First-principles data

* glassy InGaZnO₄, Zn atom (with a share of the trapped electrons; neighbours O at 1.94, 2.00 and 2.20 Å; nearest metal In at 2.67 Å; 1.86 Å from the defect) at an O vacancy (charge 0; the missing O was bonded to 2 In, 1 Ga and 1 Zn; nearest metals In at 1.8 Å, Zn at 1.9 Å, Ga at 2.2 Å, In at 2.7 Å and Zn at 3.2 Å): HSE06 ΔSCF on r2SCAN geometries (remark: not checked against measurements; a learned potential made the glass) core-electron binding energy shift ΔCEBE of Zn 2p from the Zn mean in the defect-free film -0.13 eV